Simulation summary

Formula; Symmetry; Method; Result
ordered Ga0.7Al0.3; P-1; r2SCAN; "interband imaginary permittivity ε″ at 3 eV 9.3; interband imaginary permittivity ε″ at 5 eV 1.8"
ordered Mg0.5Zn0.5Cu; P4/mmm; r2SCAN; "Cu–Zn nearest-neighbor distance 2.52 Å; Mg–Cu nearest-neighbor distance 2.71 Å"
Ca2MnPtO6; C2/m; r2SCAN+U; "density of states effective mass for electrons 3.0 m_0; effective conduction band density of states (300 K) 1.3e+20 per cm³; energy difference from the first conduction band to the next with the same spin 0.04 eV; valence-band hole effective mass 2.6 m_0; m_dh* 5.7 m_0; effective valence band density of states (300 K) 3.4e+20 per cm³"
Zr2TiIr9; P4/mmm; r2SCAN; "magnitude of e²qQ/h at the Ti site 1.75 MHz; maximum titanium nuclear quadrupole resonance (NQR) frequency 0.375 MHz"